Simulation summary

We ran DFT-HSE06 on Lu on Hf's site next to Si on Hf's site in monoclinic HfO2 (space group P21/c) (charge 0, spin 1/2, about C1 symmetry, nucleus: Hf with 7 O at 2.05 to 2.23 Å, 2.16 Å from the atom with the most spin) (remark: a lower, rearranged state exists; the isotropic part lacks core polarization) and found that its A_iso(¹⁷⁷Hf) is -9.29 MHz and its axial part (A∥ − A_iso)/2 of the ¹⁷⁷Hf hyperfine tensor is -0.46 MHz.